Calculated properties

compound	symmetry	case	method	remark	result	experimental value
ZrSi5N8	I-4	-	r2SCAN	-	average high-frequency dielectric constant 5.053	-
Mg3HgO4	Cmmm	-2.25% biaxial strain in the (100) plane	PBE	doubtful	average high-frequency dielectric constant 4.656	-
potassium sodium chloride K2NaCl3	No. 164	-1.2% (0001) biaxial strain	PBEsol	-	average high-frequency dielectric constant 2.415; long-wavelength refractive index n∞ averaged over polarisation directions 1.554; refractive index difference ne − no 0.006	-
aluminum antimonide AlSb	No. 216	-	PBE	doubtful	average high-frequency dielectric constant 12.06; long-wavelength refractive index n∞ averaged over polarisation directions 3.473	electronic permittivity = 9.88 (cubic), refractive index = 3.5 (at the band gap energy)